Simulation summary

We ran r²SCAN on a Ga atom (bonded to 4 O; 2.87 Å from the defect) at interstitial H (charge +1; as a hydroxyl; nearest metals Ga at 2.6 Å, In at 2.8 Å, Ga at 2.9 Å, Zn at 3.0 Å and Zn at 3.4 Å) in a-InGaZnO4 at a low density of 4.75 g/cm³ (remark: such values missed their lab check; a learned potential made the glass) and found that its quadrupole coupling C_Q of ⁷¹Ga is 20.0 MHz and its field-gradient asymmetry η is 0.73.